formula; space group; case; method; remark; result
α-quartz SiO2; P3221; As–H defect pair (As_Si–H_i), charge 0, C1 symmetry, local vibrational mode: the 3rd highest of 4, in a phonon gap; r²SCAN; -; "fractional contribution of a nearby oxygen atom to the kinetic energy of the mode (greater of 2 such contributions) 0.26; fractional contribution of the defect's hydrogen atom to the kinetic energy of the mode 0.25; fractional contribution of a nearby silicon atom to the kinetic energy of the mode (greater of 2 such contributions) 0.15; normalized kinetic energy distribution (KED) weight in the mode for a neighboring O atom 0.97 Å away from the defect's H 0.12; fraction of the mode's kinetic energy on a nearby Si atom (smaller contribution of 2 such atoms) 0.07; fraction of the mode's kinetic energy on a nearby O atom (smaller contribution of 2 such atoms) 0.04"
monoclinic HfO2; P21/c; C dopant on an O site (C_O), charge +4, at a 3-fold site of O, C1 symmetry, local vibrational mode: the 3rd highest of 3; r²SCAN; may lie within the host's longitudinal optical band; "normalized kinetic energy distribution (KED) weight in the mode for a neighboring O atom 1.30 Å away from the defect's C 0.44; normalized kinetic energy distribution (KED) weight in the mode for a neighboring O atom 1.33 Å away from the defect's C 0.40; fractional contribution of the defect's carbon atom to the kinetic energy of the mode 0.12"
diamond cubic Si; -; Ga–C defect pair (Ga_Si–C_i), charge -1, Cs symmetry, local vibrational mode: the 3rd highest of 3, mostly of atoms other than the defect's C; r²SCAN; less sure, as it changed much in a smaller cell; "fraction of the mode's kinetic energy on a Si atom 1.81 Å from the defect's C atom 0.25; fraction of the mode's kinetic energy on a Si atom 1.78 Å from the defect's C atom 0.23; fraction of the mode's kinetic energy on a Si atom 1.75 Å from the defect's C atom 0.11"
4H-SiC; -; native C interstitial (C_i), 4H polytype, charge -2, C1 symmetry, local vibrational mode: the 2nd highest of 2; r²SCAN; -; "fraction of the mode's kinetic energy on one C atom 1.47 Å from the defect C atom 0.43; fractional contribution of the defect's carbon atom to the kinetic energy of the mode 0.31; fraction of the mode's kinetic energy on a Si atom 1.70 Å from the defect's C atom 0.08; inclination to the c axis of the motion of the carbon atom in the defect 53 °"
wurtzite GaN; -; Si–N defect pair (Si_Ga–N_i), charge 0, Cs symmetry, local vibrational mode: the 11th highest of 11, in a phonon gap; r²SCAN; -; "fractional contribution of the defect's silicon atom to the kinetic energy of the mode 0.20; normalised kinetic energy distribution (KED) weight in the mode for a neighbouring N atom 1.45 Å away from the defect's N 0.17; fractional contribution of a nearby gallium atom to the kinetic energy of the mode (greater of 2 such contributions) 0.14; fraction of the mode's kinetic energy on a nearby Ga atom (smaller contribution of 2 such atoms) 0.13; normalized kinetic energy distribution (KED) weight in the mode for a neighboring N atom 1.77 Å away from the defect's Si 0.06; fractional contribution of the defect's nitrogen atom to the kinetic energy of the mode 0.04"
β-Si3N4; -; C–Ge defect pair (C_Si–Ge_Si), charge -1, C1 symmetry, local vibrational mode: the only one found about its light atoms, mostly of atoms other than the defect's C, in a phonon gap; r²SCAN; the defect has a further local mode, which wasn't calculated; fractional contribution of the defect's carbon atom to the kinetic energy of the mode 0.02